First-principles data

With DFT-r2SCAN, we obtain for MoMnAs in P4_2/mmc, No. 131 a density of 8.329 g/cm³ and a mean distance to the nearest neighbour of 2.448 Å.